Computed values

| formula | case | method | remark | result |
|---|---|---|---|---|
| thermal ALD of CoSi<sub>2</sub> on Co/Si-terminated CoSi<sub>2</sub>(110) using CoCl<sub>2</sub> and then Si<sub>3</sub>H<sub>8</sub> | doses: 10 Pa for 2 s then 100 Pa for 10 s, with 5 s purges | a mean-field microkinetic model on r2SCAN+rVV10//rev-vdW-DF2 (worse than guessing on published processes) | this model missed its lab check; growth may be false or begin too cold, as the functionals may put it too far downhill; growth from the precursor alone may be false; some by-products' volatility is assumed; unlimited, CVD-like growth from an endless supply of gas; the amount may depend on the film's assumed reach | net Co gain per ALD cycle at a substrate temperature of 300 °C 50 atoms/nm²; net Si gain per ALD cycle at a substrate temperature of 300 °C 100 atoms/nm²; net Co gain per ALD cycle at a substrate temperature of 400 °C 49 atoms/nm²; net Si gain per ALD cycle at a substrate temperature of 400 °C 98 atoms/nm² |
| thermal atomic layer deposition of Co on Co(0001) from Co<sub>2</sub>(CO)<sub>8</sub> and H<sub>2</sub>O<sub>2</sub>, with Co<sub>2</sub>(CO)<sub>8</sub> dosed first | doses: 10 Pa for 2 s then 100 Pa for 10 s, with 5 s purges | a mean-field microkinetic model on r2SCAN+rVV10//rev-vdW-DF2 (worse than guessing on published processes) | this model missed its lab check; the model has no sink for the precursor's carbon, so any that stays limits growth; unlimited, CVD-like growth from an endless supply of gas, with solid C favoured | net Co gain per ALD cycle at a substrate temperature of 200 °C 39000 atoms/nm²; net Co gain per ALD cycle at a substrate temperature of 300 °C 170000 atoms/nm²; net Co gain per ALD cycle at a substrate temperature of 400 °C 160000 atoms/nm² |